Computed values

formula; space group; expt.; method; result
SrMn2P2; P-3m1, No. 164; -; r²SCAN+rVV10; E_f -0.98 eV/atom
Li2AuSn; F-43m; -; r2SCAN; "theoretical density 8.05 g/cm^3; energy above the lowest-energy combination of other phases -64 meV per atom; cohesive energy 3.01 eV/atom; electronic DOS g(E_F) 0.24 per eV per atom"
FeCr3S6; P21/m, No. 11; -; r2SCAN; "theoretical density 3.63 g/cm^3; energy above the lowest-energy combination of other phases 49 meV per atom; cohesive energy 4.16 eV/atom"
gadolinium aluminate perovskite; Pnma, No. 62; density = 7.44 g/cm³ (perovskite, from unit-cell volume); r²SCAN+rVV10; "theoretical density 7.50 g/cm^3; energy above the lowest-energy combination of other phases -40 meV per atom; cohesive energy 6.97 eV/atom"
LiYCoH5; P4/nmm; -; r2SCAN; E_f -0.43 eV/atom
LuYB4; P6/mmm, No. 191; -; r2SCAN; computed energy band gap 0.00 eV
Ca2Mn2PdAs3; P63/mmc, No. 194; -; r2SCAN; net magnetization 0.00 μB/atom
Ca3Sc2Si3O12; Ia-3d; -; r2SCAN; E_f -3.47 eV/atom
BeSi4As2; I41/amd; -; r2SCAN; cell volume per atom 19.5 Å³ per atom
Na2Ni2TiO5; P-1, No. 2; -; r²SCAN+U; "maximum on-site magnetic moment 1.65 Bohr magnetons; saturation magnetisation μ_0M_s 0.00 T; energy change from FM to the most stable non-FM ordering -10 meV per magnetic atom"
Lu2CuRuO6; P21/c; -; HSE06; computed energy band gap 2.12 eV
CsAsO3; Pbcm, No. 57; -; r²SCAN+rVV10; cell volume per atom 18.4 Å³ per atom